Relaxed structures from a DFT study of the etch step (*N)(*O)2Si(NH2) + HF(g) → (*N)(*O)SiF(NH2) + *OH (HF breaking the Si-O back bond) on amorphous Si2N2O with 1.7 NH2, 3.4 OH and 3.4 NH per nm²

They can include metastable forms, forms that only their symmetry keeps from distorting, and reference structures, such as a clean host or a free molecule. Many lattices were held, and may come from another functional. Learned potentials proposed many of the starting structures, and made any amorphous part.

A slab (1 F, 25 H, 38 N, 18 O and 35 Si atoms), relaxed in r2SCAN+rVV10 with the first 43 atoms held:
117
Lattice="10.922 0 0 0.0679 10.7905 0 0 0 27.5" pbc="T T F"
H 0.708 9.594 6
H 10.115 7.177 6.79
N 0.896 10.101 6.853
H 7.609 5.787 6.981
H 4.85 7.588 7.139
H 3.106 3.447 7.18
H 0.412 4.178 7.151
H 6.426 8.573 7.28
H 3.903 5.499 7.486
H 7.761 3.693 7.649
O 9.733 1.228 7.785
H 4.053 0.94 7.923
N 7.094 8.241 7.956
Si 10.594 10.637 7.956
N 2.712 3.195 8.079
Si 4.576 6.609 8.206
Si 7.427 6.565 8.23
Si 10.137 7.73 8.165
N 9.49 9.339 8.226
N 7.232 0.273 8.261
Si 1.631 9.395 8.302
H 3.095 9.39 8.338
N 7.762 3.069 8.437
Si 1.142 3.917 8.402
H 6.286 0.528 8.525
Si 8.35 1.501 8.583
N 0.922 7.84 8.628
Si 3.59 1.934 8.909
Si 7.85 9.495 8.861
N 6.018 6.035 9.082
N 8.939 6.819 9.06
N 0.775 10.541 9.269
N 3.588 7.161 9.469
O 0.424 2.97 9.571
N 1.164 5.246 9.554
Si 1.85 6.815 9.665
O 4.874 2.335 9.835
O 2.588 1.441 10.069
Si 8.107 3.356 10.133
N 8.503 1.684 10.305
N 9.365 4.446 10.44
Si 9.002 6.091 10.548
Si 0.161 4.258 10.594
Si 1.453 0.443 10.608
N 7.654 9.666 10.62
Si 6.161 5.469 10.728
N 6.688 3.83 10.954
Si 3.833 7.181 11.187
Si 7.77 0.543 11.267
Si 5.565 2.573 11.29
O 10.335 6.612 11.289
N 2.101 7.26 11.346
O 2.445 10.038 11.273
N 7.522 6.314 11.379
O 4.797 5.897 11.499
N 0.418 1.04 11.88
N 6.274 1.125 11.996
O 4.393 8.384 12.132
Si 1.797 8.783 12.067
N 0.126 9.111 12.08
O 4.578 3.384 12.269
N 0.42 4.02 12.319
Si 7.958 9.215 12.335
Si 10.419 7.641 12.554
N 8.794 10.735 12.555
Si 10.465 10.617 12.695
Si 0.822 2.415 12.86
Si 7.997 6.415 13.02
N 8.82 7.914 12.975
N 2.447 2.223 13.289
N 6.64 9.338 13.446
Si 5.923 0.177 13.464
Si 3.656 3.384 13.567
Si 10.745 5.073 13.703
N 8.985 5.156 13.736
N 0.364 6.74 13.698
N 2.303 8.682 13.715
Si 3.978 8.976 13.652
N 4.314 10.684 13.747
O 3.149 4.824 14.083
O 10.909 2.15 14.262
N 6.85 6.424 14.26
O 10.726 10.481 14.323
Si 3.243 1.131 14.382
Si 6.426 8.062 14.708
O 6.595 1.005 14.758
N 4.351 2.434 14.838
O 6.75 3.706 14.772
Si 1.37 7.673 14.775
Si 7.7 5.021 14.939
N 4.758 8.192 14.932
Si 0.35 0.888 15.246
N 0.594 4.573 15.154
Si 5.965 2.411 15.384
H 4.215 7.461 15.391
N 2.039 0.685 15.496
H 0.309 3.69 15.55
Si 2.234 5.011 15.457
H 10.79 9.108 15.521
N 2.348 6.675 15.778
H 7.578 0.351 15.869
O 0.493 8.471 15.897
O 7.31 8.466 16.015
H 2.25 0.001 16.215
H 3.249 3.316 16.421
N 8.226 5.174 16.541
H 7.733 7.737 16.482
F 8.062 0.282 16.698
O 10.596 1 16.694
O 2.821 4.141 16.699
H 9.189 5.433 16.709
H 9.649 0.774 16.758
H 2.205 6.915 16.755
N 6.128 2.368 17.069
H 7.899 4.501 17.222
H 6.627 1.626 17.534
H 5.465 2.833 17.671

A slab (1 F, 25 H, 38 N, 18 O and 35 Si atoms), relaxed in r2SCAN+rVV10 with the first 43 atoms held:
117
Lattice="10.922 0 0 0.0679 10.7905 0 0 0 27.5" pbc="T T F"
H 0.708 9.594 6
H 10.115 7.177 6.79
N 0.896 10.101 6.853
H 7.609 5.787 6.981
H 4.85 7.588 7.139
H 3.106 3.447 7.18
H 0.412 4.178 7.151
H 6.426 8.573 7.28
H 3.903 5.499 7.486
H 7.761 3.693 7.649
O 9.733 1.228 7.785
H 4.053 0.94 7.923
N 7.094 8.241 7.956
Si 10.594 10.637 7.956
N 2.712 3.195 8.079
Si 4.576 6.609 8.206
Si 7.427 6.565 8.23
Si 10.137 7.73 8.165
N 9.49 9.339 8.226
N 7.232 0.273 8.261
Si 1.631 9.395 8.302
H 3.095 9.39 8.338
N 7.762 3.069 8.437
Si 1.142 3.917 8.402
H 6.286 0.528 8.525
Si 8.35 1.501 8.583
N 0.922 7.84 8.628
Si 3.59 1.934 8.909
Si 7.85 9.495 8.861
N 6.018 6.035 9.082
N 8.939 6.819 9.06
N 0.775 10.541 9.269
N 3.588 7.161 9.469
O 0.424 2.97 9.571
N 1.164 5.246 9.554
Si 1.85 6.815 9.665
O 4.874 2.335 9.835
O 2.588 1.441 10.069
Si 8.107 3.356 10.133
N 8.503 1.684 10.305
N 9.365 4.446 10.44
Si 9.002 6.091 10.548
Si 0.161 4.258 10.594
Si 1.46 0.437 10.61
N 7.67 9.67 10.618
Si 6.165 5.47 10.731
N 6.691 3.831 10.955
Si 3.825 7.164 11.188
Si 7.773 0.545 11.266
Si 5.553 2.59 11.286
O 10.333 6.616 11.288
N 2.093 7.249 11.346
O 2.447 10.02 11.261
N 7.525 6.312 11.389
O 4.797 5.89 11.496
N 0.45 1.042 11.899
N 6.254 1.121 11.968
O 4.377 8.352 12.149
Si 1.792 8.774 12.064
N 0.123 9.113 12.086
O 4.559 3.401 12.247
N 0.422 4.021 12.323
Si 7.967 9.214 12.322
Si 10.417 7.638 12.557
N 8.794 10.745 12.567
Si 10.476 10.625 12.703
Si 0.867 2.427 12.876
Si 7.999 6.412 13.037
N 8.82 7.918 12.977
Si 5.823 0.139 13.357
N 2.476 2.245 13.359
N 6.616 9.341 13.387
Si 3.761 3.344 13.633
Si 10.739 5.06 13.722
N 0.347 6.729 13.705
N 2.28 8.656 13.718
Si 3.947 8.936 13.665
N 4.258 10.639 13.714
N 8.968 5.149 13.773
O 3.267 4.784 14.185
O 10.913 2.157 14.257
N 6.86 6.475 14.28
O 10.724 10.489 14.334
Si 3.273 1.127 14.423
O 6.568 0.902 14.722
Si 6.433 8.11 14.69
N 4.522 2.307 14.765
Si 1.355 7.654 14.782
H 7.447 0.552 14.945
O 6.62 3.837 14.933
Si 7.674 5.071 15.002
N 4.764 8.207 14.955
Si 0.35 0.907 15.25
N 0.628 4.561 15.157
H 4.252 7.449 15.406
N 2.035 0.666 15.523
H 0.353 3.671 15.546
Si 2.267 4.993 15.485
H 10.791 9.11 15.513
Si 6.093 2.422 15.638
N 2.35 6.673 15.776
O 0.478 8.462 15.899
O 7.357 8.618 15.942
H 2.294 10.719 16.196
F 7.648 2.149 16.341
H 7.777 7.917 16.455
H 9.574 1.326 16.642
N 8.267 5.329 16.573
O 10.505 1.058 16.662
H 9.247 5.568 16.664
O 2.737 4.127 16.775
H 2.193 6.903 16.753
H 3.675 3.899 16.864
N 5.374 2.433 17.199
H 4.429 2.097 17.31
H 7.993 4.688 17.305
H 5.933 2.253 18.019

A slab (1 F, 25 H, 38 N, 18 O and 35 Si atoms), relaxed in r2SCAN+rVV10 with the first 43 atoms held:
117
Lattice="10.922 0 0 0.0679 10.7905 0 0 0 27.5" pbc="T T F"
H 0.708 9.594 6
H 10.115 7.177 6.79
N 0.896 10.101 6.853
H 7.609 5.787 6.981
H 4.85 7.588 7.139
H 3.106 3.447 7.18
H 0.412 4.178 7.151
H 6.426 8.573 7.28
H 3.903 5.499 7.486
H 7.761 3.693 7.649
O 9.733 1.228 7.785
H 4.053 0.94 7.923
N 7.094 8.241 7.956
Si 10.594 10.637 7.956
N 2.712 3.195 8.079
Si 4.576 6.609 8.206
Si 7.427 6.565 8.23
Si 10.137 7.73 8.165
N 9.49 9.339 8.226
N 7.232 0.273 8.261
Si 1.631 9.395 8.302
H 3.095 9.39 8.338
N 7.762 3.069 8.437
Si 1.142 3.917 8.402
H 6.286 0.528 8.525
Si 8.35 1.501 8.583
N 0.922 7.84 8.628
Si 3.59 1.934 8.909
Si 7.85 9.495 8.861
N 6.018 6.035 9.082
N 8.939 6.819 9.06
N 0.775 10.541 9.269
N 3.588 7.161 9.469
O 0.424 2.97 9.571
N 1.164 5.246 9.554
Si 1.85 6.815 9.665
O 4.874 2.335 9.835
O 2.588 1.441 10.069
Si 8.107 3.356 10.133
N 8.503 1.684 10.305
N 9.365 4.446 10.44
Si 9.002 6.091 10.548
Si 0.161 4.258 10.594
Si 1.457 0.441 10.609
N 7.674 9.661 10.611
Si 6.157 5.466 10.727
N 6.684 3.829 10.958
Si 3.83 7.187 11.188
Si 7.76 0.538 11.254
Si 5.554 2.572 11.3
O 10.34 6.607 11.283
N 2.099 7.261 11.345
O 2.45 10.039 11.272
N 7.518 6.315 11.374
O 4.798 5.906 11.504
N 0.439 1.043 11.897
N 6.251 1.099 11.951
O 4.369 8.395 12.137
Si 1.807 8.785 12.071
N 0.132 9.114 12.076
O 4.581 3.388 12.303
N 0.439 4.007 12.319
Si 7.956 9.198 12.315
Si 10.425 7.642 12.545
N 8.786 10.736 12.56
Si 10.468 10.618 12.689
Si 0.865 2.409 12.887
Si 7.99 6.409 13.012
N 8.825 7.907 12.966
Si 5.925 0.154 13.435
N 2.482 2.215 13.359
N 6.608 9.284 13.374
Si 3.687 3.38 13.632
Si 10.749 5.078 13.673
N 8.994 5.158 13.71
N 0.376 6.741 13.68
N 2.306 8.686 13.724
Si 3.983 8.982 13.67
N 4.334 10.689 13.8
O 3.161 4.798 14.202
O 0.015 2.137 14.287
N 6.868 6.422 14.28
O 10.727 10.478 14.32
H 7.687 0.904 14.446
Si 3.299 1.15 14.477
O 6.741 0.897 14.65
Si 6.444 8.078 14.693
Si 1.371 7.668 14.77
N 4.437 2.444 14.884
N 4.773 8.183 14.938
O 6.925 3.714 15.026
Si 7.8 5.092 14.995
N 0.524 4.588 15.148
Si 0.378 0.864 15.254
H 4.224 7.462 15.402
N 2.056 0.665 15.544
H 0.244 3.697 15.528
Si 2.149 4.99 15.522
H 10.776 9.097 15.477
N 2.323 6.671 15.796
Si 5.708 3.005 15.865
O 0.463 8.458 15.877
O 7.358 8.489 15.984
H 2.264 0.005 16.286
H 7.84 7.746 16.376
N 8.453 5.466 16.525
H 9.446 5.68 16.545
H 5.162 5.218 16.605
H 9.625 0.689 16.732
O 10.554 0.933 16.687
O 2.485 4.089 16.81
H 2.12 6.916 16.762
N 5.146 4.263 16.946
F 6.209 1.964 16.953
H 3.455 4.053 17.032
H 8.208 4.906 17.329
H 5.545 4.241 17.876

A slab (1 F, 25 H, 38 N, 18 O and 35 Si atoms), relaxed in r2SCAN+rVV10 with the first 43 atoms held:
117
Lattice="10.922 0 0 0.0679 10.7905 0 0 0 27.5" pbc="T T F"
H 0.708 9.594 6
H 10.115 7.177 6.79
N 0.896 10.101 6.853
H 7.609 5.787 6.981
H 4.85 7.588 7.139
H 3.106 3.447 7.18
H 0.412 4.178 7.151
H 6.426 8.573 7.28
H 3.903 5.499 7.486
H 7.761 3.693 7.649
O 9.733 1.228 7.785
H 4.053 0.94 7.923
N 7.094 8.241 7.956
Si 10.594 10.637 7.956
N 2.712 3.195 8.079
Si 4.576 6.609 8.206
Si 7.427 6.565 8.23
Si 10.137 7.73 8.165
N 9.49 9.339 8.226
N 7.232 0.273 8.261
Si 1.631 9.395 8.302
H 3.095 9.39 8.338
N 7.762 3.069 8.437
Si 1.142 3.917 8.402
H 6.286 0.528 8.525
Si 8.35 1.501 8.583
N 0.922 7.84 8.628
Si 3.59 1.934 8.909
Si 7.85 9.495 8.861
N 6.018 6.035 9.082
N 8.939 6.819 9.06
N 0.775 10.541 9.269
N 3.588 7.161 9.469
O 0.424 2.97 9.571
N 1.164 5.246 9.554
Si 1.85 6.815 9.665
O 4.874 2.335 9.835
O 2.588 1.441 10.069
Si 8.107 3.356 10.133
N 8.503 1.684 10.305
N 9.365 4.446 10.44
Si 9.002 6.091 10.548
Si 0.161 4.258 10.594
Si 1.456 0.442 10.609
N 7.651 9.655 10.614
Si 6.16 5.464 10.727
N 6.687 3.828 10.955
Si 3.833 7.18 11.19
Si 7.764 0.537 11.253
Si 5.566 2.565 11.29
O 10.335 6.607 11.291
N 2.102 7.258 11.347
O 2.448 10.035 11.272
N 7.521 6.31 11.38
O 4.796 5.894 11.499
N 0.43 1.041 11.886
N 6.261 1.102 11.956
O 4.391 8.376 12.15
Si 1.798 8.781 12.066
N 0.128 9.108 12.069
O 4.601 3.362 12.305
N 0.413 4.017 12.325
Si 7.962 9.215 12.326
N 8.797 10.732 12.535
Si 10.419 7.641 12.553
Si 10.465 10.615 12.682
Si 0.828 2.414 12.876
Si 7.995 6.413 13.018
N 8.819 7.913 12.975
N 2.449 2.231 13.325
N 6.64 9.346 13.436
Si 5.921 0.198 13.454
Si 3.675 3.378 13.603
Si 10.74 5.07 13.708
N 0.359 6.738 13.699
N 2.299 8.682 13.718
Si 3.971 8.992 13.662
N 8.972 5.157 13.757
N 4.308 10.696 13.758
O 3.164 4.827 14.097
O 10.9 2.143 14.271
N 6.837 6.444 14.251
O 10.724 10.464 14.307
Si 3.238 1.138 14.426
O 6.615 1.052 14.667
Si 6.42 8.083 14.67
Si 1.366 7.672 14.776
N 4.351 2.439 14.897
O 6.727 3.756 14.914
Si 7.689 5.06 14.969
N 4.765 8.225 14.956
N 0.594 4.575 15.158
Si 0.317 0.871 15.25
Si 5.995 2.366 15.41
H 4.231 7.48 15.404
N 2.009 0.689 15.521
H 0.327 3.676 15.534
Si 2.237 5.013 15.463
H 10.804 9.122 15.487
N 2.344 6.681 15.781
O 0.476 8.469 15.889
O 7.362 8.424 16.005
H 2.219 0.026 16.261
H 3.327 3.367 16.415
H 7.752 7.627 16.409
N 8.256 5.388 16.546
H 9.258 5.527 16.633
H 7.836 9.715 16.628
O 10.504 0.933 16.673
O 2.817 4.144 16.705
H 9.614 0.55 16.774
H 2.198 6.92 16.758
N 6.221 2.147 17.069
F 8.154 10.516 17.092
H 7.928 4.795 17.299
H 6.7 1.321 17.4
H 5.699 2.624 17.785

A slab (1 F, 25 H, 38 N, 18 O and 35 Si atoms), relaxed in r2SCAN+rVV10 with the first 43 atoms held:
117
Lattice="10.922 0 0 0.0679 10.7905 0 0 0 27.5" pbc="T T F"
H 0.708 9.594 6
H 10.115 7.177 6.79
N 0.896 10.101 6.853
H 7.609 5.787 6.981
H 4.85 7.588 7.139
H 3.106 3.447 7.18
H 0.412 4.178 7.151
H 6.426 8.573 7.28
H 3.903 5.499 7.486
H 7.761 3.693 7.649
O 9.733 1.228 7.785
H 4.053 0.94 7.923
N 7.094 8.241 7.956
Si 10.594 10.637 7.956
N 2.712 3.195 8.079
Si 4.576 6.609 8.206
Si 7.427 6.565 8.23
Si 10.137 7.73 8.165
N 9.49 9.339 8.226
N 7.232 0.273 8.261
Si 1.631 9.395 8.302
H 3.095 9.39 8.338
N 7.762 3.069 8.437
Si 1.142 3.917 8.402
H 6.286 0.528 8.525
Si 8.35 1.501 8.583
N 0.922 7.84 8.628
Si 3.59 1.934 8.909
Si 7.85 9.495 8.861
N 6.018 6.035 9.082
N 8.939 6.819 9.06
N 0.775 10.541 9.269
N 3.588 7.161 9.469
O 0.424 2.97 9.571
N 1.164 5.246 9.554
Si 1.85 6.815 9.665
O 4.874 2.335 9.835
O 2.588 1.441 10.069
Si 8.107 3.356 10.133
N 8.503 1.684 10.305
N 9.365 4.446 10.44
Si 9.002 6.091 10.548
Si 0.161 4.258 10.594
Si 1.454 0.442 10.609
N 7.654 9.667 10.62
Si 6.162 5.468 10.727
N 6.688 3.829 10.954
Si 3.832 7.177 11.188
Si 7.772 0.543 11.266
Si 5.564 2.575 11.288
O 10.334 6.614 11.29
N 2.101 7.259 11.346
O 2.444 10.036 11.275
N 7.522 6.313 11.377
O 4.795 5.892 11.495
N 0.421 1.041 11.882
N 6.271 1.123 11.992
O 4.395 8.371 12.144
Si 1.795 8.78 12.069
N 0.125 9.11 12.079
O 4.573 3.382 12.265
N 0.412 4.023 12.321
Si 7.96 9.214 12.333
Si 10.416 7.64 12.558
N 8.794 10.736 12.556
Si 10.467 10.617 12.694
Si 0.818 2.421 12.863
Si 7.996 6.409 13.019
N 8.815 7.912 12.976
N 2.442 2.23 13.298
Si 5.902 0.165 13.44
N 6.64 9.339 13.444
Si 3.66 3.382 13.569
Si 10.734 5.076 13.717
N 0.358 6.742 13.704
N 2.3 8.675 13.717
Si 3.973 8.966 13.661
N 4.3 10.677 13.735
N 8.975 5.159 13.752
O 3.173 4.824 14.095
N 6.818 6.421 14.232
O 10.901 2.148 14.263
O 10.729 10.477 14.32
Si 3.239 1.13 14.378
O 6.817 3.676 14.727
Si 6.431 8.056 14.707
O 6.569 0.983 14.754
N 4.374 2.417 14.821
Si 1.366 7.67 14.782
Si 7.662 5.057 14.95
N 4.765 8.213 14.956
N 0.611 4.564 15.145
Si 0.347 0.886 15.243
Si 5.994 2.43 15.357
H 4.226 7.48 15.419
N 2.037 0.683 15.496
Si 2.243 5.009 15.461
H 10.789 9.103 15.524
H 7.541 0.399 15.646
H 0.324 3.689 15.557
N 2.349 6.676 15.779
O 0.506 8.484 15.905
O 7.376 8.269 16.013
H 2.308 10.763 16.192
H 7.649 9.162 16.272
F 8.181 10.78 16.351
H 3.374 3.394 16.47
N 7.975 5.257 16.6
H 9.637 0.73 16.724
O 10.572 0.995 16.686
O 2.815 4.147 16.711
H 2.199 6.908 16.757
H 8.217 6.203 16.878
N 6.282 2.441 17.019
H 8.539 4.578 17.093
H 6.429 3.329 17.478
H 5.944 1.736 17.655

A slab (1 F, 25 H, 38 N, 18 O and 35 Si atoms), relaxed in r2SCAN+rVV10 with the first 43 atoms held:
117
Lattice="10.922 0 0 0.0679 10.7905 0 0 0 27.5" pbc="T T F"
H 0.708 9.594 6
H 10.115 7.177 6.79
N 0.896 10.101 6.853
H 7.609 5.787 6.981
H 4.85 7.588 7.139
H 3.106 3.447 7.18
H 0.412 4.178 7.151
H 6.426 8.573 7.28
H 3.903 5.499 7.486
H 7.761 3.693 7.649
O 9.733 1.228 7.785
H 4.053 0.94 7.923
N 7.094 8.241 7.956
Si 10.594 10.637 7.956
N 2.712 3.195 8.079
Si 4.576 6.609 8.206
Si 7.427 6.565 8.23
Si 10.137 7.73 8.165
N 9.49 9.339 8.226
N 7.232 0.273 8.261
Si 1.631 9.395 8.302
H 3.095 9.39 8.338
N 7.762 3.069 8.437
Si 1.142 3.917 8.402
H 6.286 0.528 8.525
Si 8.35 1.501 8.583
N 0.922 7.84 8.628
Si 3.59 1.934 8.909
Si 7.85 9.495 8.861
N 6.018 6.035 9.082
N 8.939 6.819 9.06
N 0.775 10.541 9.269
N 3.588 7.161 9.469
O 0.424 2.97 9.571
N 1.164 5.246 9.554
Si 1.85 6.815 9.665
O 4.874 2.335 9.835
O 2.588 1.441 10.069
Si 8.107 3.356 10.133
N 8.503 1.684 10.305
N 9.365 4.446 10.44
Si 9.002 6.091 10.548
Si 0.161 4.258 10.594
Si 1.454 0.442 10.609
N 7.656 9.661 10.617
Si 6.162 5.466 10.728
N 6.687 3.828 10.955
Si 3.833 7.175 11.188
Si 7.771 0.538 11.259
Si 5.565 2.571 11.288
O 10.335 6.612 11.29
N 2.102 7.259 11.346
O 2.446 10.037 11.274
N 7.524 6.309 11.381
O 4.792 5.886 11.494
N 0.421 1.041 11.883
N 6.267 1.113 11.974
O 4.398 8.369 12.142
Si 1.797 8.781 12.068
N 0.126 9.109 12.078
O 4.59 3.367 12.293
N 0.415 4.022 12.321
Si 7.961 9.212 12.331
Si 10.418 7.639 12.557
N 8.793 10.735 12.55
Si 10.465 10.616 12.691
Si 0.817 2.42 12.867
Si 7.995 6.41 13.025
N 8.818 7.912 12.976
N 2.443 2.225 13.3
Si 5.905 0.164 13.426
N 6.639 9.337 13.438
Si 3.656 3.378 13.584
Si 10.744 5.075 13.719
N 0.366 6.742 13.7
N 2.306 8.677 13.716
Si 3.979 8.966 13.659
N 4.304 10.679 13.737
N 8.986 5.168 13.765
O 3.172 4.822 14.104
N 6.824 6.414 14.242
O 10.9 2.147 14.264
O 10.719 10.475 14.318
Si 3.231 1.121 14.383
O 6.583 1.013 14.71
Si 6.437 8.053 14.709
O 6.804 3.679 14.764
Si 1.371 7.671 14.778
N 4.347 2.416 14.858
Si 7.693 5.039 14.959
N 4.769 8.209 14.953
N 0.619 4.563 15.143
Si 0.34 0.884 15.242
Si 5.966 2.431 15.362
H 4.228 7.475 15.413
N 2.028 0.666 15.494
Si 2.243 5.013 15.471
H 10.79 9.103 15.516
H 7.505 0.429 15.627
H 0.268 3.758 15.638
N 2.355 6.682 15.779
O 0.506 8.483 15.899
O 7.381 8.295 16.007
H 2.292 10.726 16.172
H 7.611 9.196 16.279
F 8.06 0.064 16.377
H 3.378 3.417 16.488
N 8.192 5.096 16.569
H 9.63 0.71 16.711
O 10.565 0.973 16.686
O 2.81 4.163 16.73
H 2.21 6.918 16.756
H 8.708 5.914 16.868
N 6.117 2.446 17.052
H 7.521 4.827 17.276
H 7.044 2.428 17.458
H 5.493 1.881 17.61

A slab (1 F, 25 H, 38 N, 18 O and 35 Si atoms), relaxed in r2SCAN+rVV10 with the first 43 atoms held:
117
Lattice="10.922 0 0 0.0679 10.7905 0 0 0 27.5" pbc="T T F"
H 0.708 9.594 6
H 10.115 7.177 6.79
N 0.896 10.101 6.853
H 7.609 5.787 6.981
H 4.85 7.588 7.139
H 3.106 3.447 7.18
H 0.412 4.178 7.151
H 6.426 8.573 7.28
H 3.903 5.499 7.486
H 7.761 3.693 7.649
O 9.733 1.228 7.785
H 4.053 0.94 7.923
N 7.094 8.241 7.956
Si 10.594 10.637 7.956
N 2.712 3.195 8.079
Si 4.576 6.609 8.206
Si 7.427 6.565 8.23
Si 10.137 7.73 8.165
N 9.49 9.339 8.226
N 7.232 0.273 8.261
Si 1.631 9.395 8.302
H 3.095 9.39 8.338
N 7.762 3.069 8.437
Si 1.142 3.917 8.402
H 6.286 0.528 8.525
Si 8.35 1.501 8.583
N 0.922 7.84 8.628
Si 3.59 1.934 8.909
Si 7.85 9.495 8.861
N 6.018 6.035 9.082
N 8.939 6.819 9.06
N 0.775 10.541 9.269
N 3.588 7.161 9.469
O 0.424 2.97 9.571
N 1.164 5.246 9.554
Si 1.85 6.815 9.665
O 4.874 2.335 9.835
O 2.588 1.441 10.069
Si 8.107 3.356 10.133
N 8.503 1.684 10.305
N 9.365 4.446 10.44
Si 9.002 6.091 10.548
Si 0.161 4.258 10.594
Si 1.456 0.442 10.609
N 7.652 9.656 10.615
Si 6.16 5.465 10.727
N 6.687 3.829 10.955
Si 3.833 7.181 11.19
Si 7.765 0.538 11.254
Si 5.566 2.566 11.29
O 10.334 6.608 11.292
N 2.102 7.258 11.348
O 2.448 10.035 11.273
N 7.522 6.31 11.38
O 4.796 5.895 11.499
N 0.428 1.042 11.885
N 6.261 1.104 11.958
O 4.39 8.377 12.15
Si 1.798 8.781 12.066
N 0.128 9.108 12.071
O 4.599 3.365 12.301
N 0.413 4.017 12.324
Si 7.962 9.216 12.327
N 8.797 10.732 12.537
Si 10.42 7.641 12.553
Si 10.465 10.616 12.683
Si 0.828 2.414 12.874
Si 7.996 6.414 13.019
N 8.819 7.914 12.976
N 2.449 2.231 13.322
N 6.64 9.347 13.437
Si 5.921 0.198 13.456
Si 3.674 3.378 13.6
Si 10.74 5.07 13.708
N 0.359 6.738 13.699
N 2.299 8.682 13.719
Si 3.97 8.992 13.662
N 8.972 5.159 13.757
N 4.308 10.696 13.759
O 3.163 4.826 14.095
O 10.898 2.144 14.269
N 6.839 6.447 14.253
O 10.727 10.466 14.308
Si 3.239 1.139 14.424
O 6.614 1.05 14.671
Si 6.42 8.084 14.67
Si 1.365 7.671 14.776
N 4.354 2.439 14.891
O 6.728 3.756 14.915
Si 7.69 5.061 14.969
N 4.765 8.223 14.955
N 0.594 4.575 15.158
Si 0.317 0.875 15.251
Si 5.995 2.367 15.41
H 4.229 7.479 15.402
N 2.01 0.694 15.522
H 0.324 3.679 15.538
Si 2.237 5.012 15.462
H 10.804 9.123 15.487
N 2.344 6.679 15.781
O 0.472 8.467 15.889
O 7.363 8.429 16.003
H 2.223 0.042 16.27
H 3.322 3.362 16.418
H 7.747 7.634 16.415
N 8.254 5.384 16.548
H 9.252 5.542 16.634
H 7.837 9.721 16.625
O 10.503 0.94 16.673
O 2.819 4.145 16.706
H 9.613 0.556 16.773
H 2.201 6.919 16.758
N 6.216 2.147 17.068
F 8.156 10.519 17.092
H 7.94 4.777 17.295
H 6.692 1.322 17.406
H 5.723 2.651 17.786
